- (101̄1)-oriented Mg₂Ni₃Si Laves phase surface, without spin polarization: r²SCAN surface energy γ 1.9 J/m²
- BaIn3I5 (space group Cmcm): HSE06 calculated minimum vertical gap between the valence and conduction bands 2.36 eV